crystal  symmetry  case  method  remark  result
amorphous-phase Ga2O3  -  O atom (neighbours Ga at 1.95 Å (which has 3 O), Ga at 1.97 Å (5 O), Ga at 2.00 Å (4 O), Ga at 2.10 Å (5 O); 2.22 Å from the defect) at an O vacancy (charge 0; the missing O was bonded to 3 Ga; nearest metals Ga at 1.6 Å, Ga at 1.6 Å, Ga at 1.9 Å, Ga at 3.4 Å and Ga at 3.5 Å)  HSE06 on r2SCAN geometries  such values missed their lab check; a learned potential made the glass  nuclear quadrupole coupling constant C_Q of ¹⁷O -3.40 MHz; EFG asymmetry parameter η 0.40
the reaction Al(N(CH3)2)(CH3)* → Al(CH3)* + N(CH3)2* on Al-terminated Al3Ti(110)  -  -  harmonic transition-state theory on rev-vdW-DF2  this method missed its lab check on barriers  log10(k1/s⁻¹), forward step, T = 200 °C 5.1; log10(k1/s⁻¹), forward step, T = 300 °C 6.5; log10(k1/s⁻¹), forward step, T = 400 °C 7.5; lg(k_rev/s⁻¹) at 300 °C, site-normalised, unit coverages 8.0
amorphous SiO2 surface with 4.1 OH groups per nm²  -  band of the rock of CH3 bonded to Si (the highest in wavenumber of 3 such; 2 modes per cell) at the reacting site after the step O-H* + SiMe3Cl → O-SiMe2Cl* + CH4, supercell cross-section 1.5 nm²  r2SCAN+rVV10  one small patch, and a learned potential made the glass; the product may have lower forms  fraction of the band's vibrational character from the assigned motion 76 %
aqueous cleavage of the Si-H bond of Si(SiH3)3-H (a cluster model of silicon) by HF with HCl  -  extra explicit H2O: 3, etchant: 1 mol/L, preassociated, pathway: direct, no adduct  PBE0-D3(BJ)/SMD//B3LYP-D4  this method missed its lab check; the change with temperature is unreliable  log₁₀(k_TST/s⁻¹) per bond (80 °C, [preassociated etchant] = 1 M) -3.5
lanthanum-doped tetragonal HfO2 (space group P42/nmc) with La on 12.5% of its cation sites and compensating vacancies on 3.12% of its O sites  -  epitaxial constraint: polar phase (111), biaxial strain 0%, orientation of lowest energy for this phase, 1 SQS, Hf28La4O62  r2SCAN+rVV10  not checked against measurements; the tetragonal cell is distorted, and is tetragonal only on average; nearer to cubic than to tetragonal  calculated energy band gap (counting any defect levels) 4.51 eV
slab model of the tetragonal Hf0.5Zr0.5O2 (112) surface (P42/nmc, free-standing, 8 cation layers)  -  2 O replaced (2 F for each) per 37 Å² surface cell per side, layer-by-layer Hf/Zr ordering, indices of the 3.6 × 3.6 × 5.2 Å bulk cell  r2SCAN on r2SCAN+rVV10 geometries  not checked against measurements  surface formation energy (mean of both faces, relative to the crystal and free HF and H2O at 0 K) -0.69 J/m2; E_form referenced to monoclinic P21/c bulk and free molecular HF and H2O at 0 K -82.6 meV per cation; energy of the parent bulk crystal relative to the bulk monoclinic (P21/c) phase 114.1 meV per cation; magnitude of the vacuum potential step across the slab 0.01 eV
amorphous Ga-Zn-O with Ga:Zn = 5:1  -  Ga atom (bonded to 4 O; to 5 O without the defect; 3.69 Å from the defect) at an O vacancy holding one H (charge -1; as H on metal; the missing O was bonded to 2 Ga and 2 Zn; nearest metals Ga at 1.4 Å, Ga at 1.7 Å, Ga at 2.1 Å, Ga at 3.0 Å and Ga at 3.6 Å)  r2SCAN  such values missed their lab check; a learned potential made the glass; metals trap two of the electrons, and in HSE06 such forms are almost never as stable as charge +1  ⁷¹Ga quadrupole coupling constant (C_Q) -18.4 MHz; EFG asymmetry parameter η 0.74
the reaction HF* + O* → OH* + F* on Mo(321)  -  -  harmonic transition-state theory on rev-vdW-DF2  this method missed its lab check on barriers  log10(kf/s⁻¹) at 200 °C, per site at unit coverages 12.0; log10(kf/s⁻¹) at 300 °C, per site at unit coverages 12.0; log10(kf/s⁻¹) at 400 °C, per site at unit coverages 11.9; lg(k_rev/s⁻¹) at 300 °C, site-normalised, unit coverages 1.2
Si0.5Ge0.5(100)-(2×1), with one Cl on each dimer atom  -  etch step (*Ge)SiCl3 → *GeCl + SiCl2(g) (SiCl2 leaving; once the site has reacted with 2 HCl), at the Si that starts bonded to Cl at 2.03, Cl at 2.03, Cl at 2.04 and Ge at 2.43 Å, whose 2.03 Å bond breaks, whose 2.43 Å bond breaks, 1.22 nm² cell  transition-state theory on rev-vdW-DF2//r2SCAN+rVV10  r2SCAN+rVV10 missed its lab check on barriers; includes the strain of a crowded layer; one random arrangement of the alloy  log10(k/s⁻¹) for barrier crossing at 25 °C -13.5; log10(k/s⁻¹) for barrier crossing at 250 °C -1.8; log10(k/s⁻¹) for barrier crossing at 600 °C 4.4
BHCl2* on Rh(211)  -  -  r2SCAN+rVV10//rev-vdW-DF2  the same calculation in rev-vdW-DF2 missed its lab check on binding energies; some starts fell apart, so it may be short-lived; the slab's lower magnetic state isn't used  ΔG of adsorption at 200 °C and a pressure of 10 Pa, harmonic adsorbate model -1.18 eV; ΔG of adsorption at 300 °C and a pressure of 10 Pa, harmonic adsorbate model -0.93 eV; ΔG of adsorption at 400 °C and a pressure of 10 Pa, harmonic adsorbate model -0.67 eV
non-crystalline In–Ga–Zn oxide with [In]:[Ga]:[Zn] = 1:3:2  -  H atom (neighbours Zn at 1.65 Å (which has 3 O), In at 2.16 Å (4 O); nearest O at 2.81 and 2.87 Å) at an O vacancy holding one H (charge 0; as H on metal; the missing O was bonded to 1 In, 1 Ga and 1 Zn; nearest metals Zn at 1.9 Å, In at 2.2 Å, Ga at 2.9 Å, Zn at 3.3 Å and Zn at 3.7 Å)  r2SCAN  not checked against measurements; a learned potential made the glass; this form is never the stable one in HSE06  ¹H isotropic hyperfine coupling constant 98 MHz; ¹H hyperfine interaction along the principal axis of weakest coupling 94.0 MHz; A_mid(¹H) (hyperfine principal value of intermediate magnitude) 95.0 MHz; ¹H hyperfine interaction along the principal axis of strongest coupling 104 MHz
gaseous SiEtF2  -  name: ethyldifluorosilicon  B2GP-PLYP-D3(BJ)//ωB97X-D3(BJ)  -  adiabatic electron affinity (AEA) 1.52 eV
amorphous-phase InGaZnO4  -  Ga atom (bonded to 4 O; 2.59 Å from the defect) at interstitial H (charge -1; as H on metal; nearest metals In at 1.9 Å, In at 2.2 Å, Ga at 2.6 Å, Ga at 2.6 Å and Zn at 2.8 Å)  HSE06 on r2SCAN geometries  such values missed their lab check; a learned potential made the glass; usually not the lowest form at this charge  ⁷¹Ga quadrupole coupling constant (C_Q) -10.4 MHz
aqueous ([Sb(OH)6]⁻ + 2 H⁺)/([Sb(OH)4]⁻ + 2 H2O) half-cell (n = 2)  -  -  PBE0-D3(BJ)/SMD//B3LYP-D4 with 12 explicit outer waters  the method's mean absolute error on like measurements is 0.19 V  standard half-cell reduction potential versus SHE 0.39 V
wurtzite GaN  P63mc  Br on N's site, charge +2  HSE06  -  isotropic on-site force constant of Br 11.6 eV/Å²
Ge(100)-(2×1) with one OH and one H coadsorbed on each dimer in a non-alternating arrangement along the row  -  Cl atom (in Cl3Hf; bonded to Hf; one of 3 alike) of the adsorbed product of the step O-H* + HfCl4 → O-HfCl3* + HCl, surface coverage 0.78 nm⁻²  PBEsol ΔSCF on r2SCAN+rVV10 geometries  its lab check passed, but had no case like this; the product may have lower forms  Cl 2p3/2 BE (vs. E_vac of the adsorbate-free surface, one-point calibration to experiment) 202.94 eV
diamond cubic elemental silicon  -  substitutional In (InSi), charge 0, spin 1/2, about Cs symmetry, nucleus: Si with 4 Si at 2.35 to 2.36 Å, 6.14 Å from the atom with the most spin, mean of 2 alike  DD-PBE0 on HSE06 geometries  the cell is far too small for this state; the isotropic part lacks core polarization  ²⁹Si a_iso -1.59 MHz; ²⁹Si dipolar hyperfine coupling T (A∥ = a_iso + 2T) -3.00 MHz
anatase TiO2 with 2 Y for Ti and 1 O vacancy in 16 formula units  -  lowest arrangement found, stress-free, space group P1, the ideal anatase cell's axes a ≤ b, single domain at 0 K and fixed strain  PBEsol  the same calculation in r2SCAN+rVV10 missed its lab check; the anatase cell is probably only metastable; functionals disagree on whether it's polar; the cell is polar, so this may be a frozen ferroelectric's response  lowest eigenvalue of ε(0) 24.2; principal static dielectric constant ε2 (ε1 ≤ ε2 ≤ ε3) 48.2; largest principal static dielectric constant 55.4
bare Cu2O(111)  -  reaction Cu* + CH3COOH(g) → Cu vacancy holding 1 H + Cu(CH3COO)(g) at a top Cu atom (originally bonded to 1 O), 1.24 nm² cell  rev-vdW-DF2//r2SCAN+rVV10  r2SCAN+rVV10 missed its lab check on which materials etch; its electronic state is in doubt  ΔE_rxn per atom removed (overall reaction) 2.11 eV
the gas-phase reaction AlH2(OSiMe3) → AlH2 + OSiMe3  -  -  a collision-limit estimate on CCSD(T)//PBE0-D3(BJ)  not checked against measurements  log10 k∞ (s⁻¹), upper bound, 200 °C -45.2; log10 k∞ (s⁻¹), upper bound, 300 °C -34.2; log10 k∞ (s⁻¹), upper bound, 400 °C -26.4
OH-terminated amorphous HfO2 (6.7 OH nm⁻²)  -  reaction HexSH → C6H13S* + H* (by S-H scission; HexSH = hexanethiol), simulation cell cross-section 1.19 nm²  r2SCAN+rVV10  one patch of a glass that a learned potential made; other bonds change too  transition-state Bader charge of the reacting Hf atom 2.68 e; transition-state Bader charge of the reacting O atom -1.27 e; transition-state Bader charge of the reacting S atom -0.49 e; transition-state Bader charge of the reacting H atom 0.43 e
gas-phase dissociation HfCl3(OEt)⁺ → HfCl3 + OEt⁺ (rearranged)  -  -  ωB97M-V//ωB97X-D3(BJ)  not checked against measurements  energy change on dissociation at 0 K 1.29 eV
Al2Sc  Fd-3m  Sc vacancy  RPBE  the same calculation in r2SCAN missed its lab check on diffusion in compounds  defect formation energy (effective), E_f^eff, for the on-stoichiometry crystal at 300 °C 1.83 eV
β-phase Si3N4 (0001) surface functionalized with NH2 at 6.0 groups/nm² and NH at 6.0 groups/nm²  -  etch step (*N)2SnF2 + HCl(g) → (*N)SnClF2 + *NH (HCl breaking the Sn-N back bond; once the site has reacted with 1 HF; Sn in place of the reacting Si atom; the site also has a dative bond to *NH2), supercell cross-section 1.50 nm²  HSE06-D3(BJ)//r2SCAN+rVV10 with a ωB97M-V cluster correction  r2SCAN+rVV10 missed its lab check on barriers; a higher saddle may lie on the way  transition-state energy relative to the separated reactants 1.99 eV; back-reaction barrier from an intermediate 2.42 eV
gaseous RuClBr  -  name: bromochlororuthenium  binary-encounter-Bethe (BEB) theory on Hartree-Fock orbitals with an ωB97M-V threshold  not checked against measurements; Hartree-Fock's electronic state may differ from DFT's  maximum total electron-impact ionization cross section 11.6 Å²; electron energy E_max at peak ionization cross section 68 eV
capture of a free electron by vapor-phase Sn(SH)3 with dissociation to Sn(SH)2⁻ + SH  -  -  ωB97M-V//ωB97X-D3(BJ)  not checked against measurements  0 K thermochemical threshold energy 0.09 eV
asymmetric 61.9° grain boundary (1 -5 5)/(-7 -1 1) (Σ17) in fluorite CoSi2  -  -  r2SCAN  may depend on the cell's size  excess volume per area, ΔV/A 0.18 Å; d_min(Si-Si) 2.29 Å; shortest silicon-cobalt distance 2.17 Å; d_min(Co-Co) 2.54 Å
the reaction AlH2F* → AlHF* + H* on Al/Rh-terminated RhAl(110)  -  -  harmonic transition-state theory on optB88-vdW//rev-vdW-DF2  the same calculation in rev-vdW-DF2 missed its lab check on barriers; a bond is so stretched that an adsorbate may be little more than its pieces  lg(k_rev/s⁻¹) at 300 °C, site-normalised, unit coverages 11.8
non-crystalline In–Ga–Zn oxide with [In]:[Ga]:[Zn] = 2:1:2  -  Zn atom (bonded to 5 O; 3.52 Å from the defect) at interstitial H (charge +1; as a hydroxyl; nearest metals Zn at 2.4 Å, In at 2.5 Å, Ga at 2.5 Å, Ga at 2.5 Å and Zn at 2.6 Å)  LAK on r2SCAN geometries  such values missed their lab check; a learned potential made the glass  electric quadrupole interaction constant C_Q(⁶⁷Zn) -19.4 MHz
Ru(0001) with one hcp-bound O atom per four top-layer Ru atoms (2×2 periodicity)  -  Cl atom (bonded to Hf, and to Ru of the surface; one of 2 alike) of intact adsorbed HfCp2Cl2, surface coverage 0.99 nm⁻²  PBEsol ΔSCF on r2SCAN+rVV10 geometries  its lab check passed, but had no case like this  Cl 2p3/2 XPS peak position on a Fermi-referenced binding-energy scale calibrated with one measured line 198.45 eV
initially bare AlN(10-10), after adsorbing 3.2 HCl per nm²  -  reaction HCl(g) → HCl(surface, split or whole), 0.93 nm² cell  HSE06//r2SCAN+rVV10  not checked against measurements  average ΔE of reaction over the coverage range from zero to the present coverage -3.31 eV; mean differential reaction energy over the coverage step from 2.2 per nm² to this coverage -2.98 eV
amorphous In-Ga-O with In:Ga = 1:5  -  O atom (neighbours Ga at 1.85 Å (which has 4 O), Ga at 1.90 Å (3 O), Ga at 1.96 Å (5 O); 3.2 Å from the defect) at an O vacancy holding one H (charge 0; as H on metal; the missing O was bonded to 1 In and 3 Ga; nearest metals Ga at 1.9 Å, Ga at 2.1 Å, In at 2.3 Å, Ga at 2.3 Å and In at 3.5 Å)  LAK on r2SCAN geometries  not checked against measurements; a learned potential made the glass; it may ionize in a larger cell; this form is never the stable one in HSE06  ¹⁷O a_iso -108 MHz; ¹⁷O hyperfine tensor eigenvalue closest to zero -99.0 MHz; intermediate-magnitude ¹⁷O A-tensor principal component -99.0 MHz; largest-magnitude principal value of the ¹⁷O hyperfine tensor -125 MHz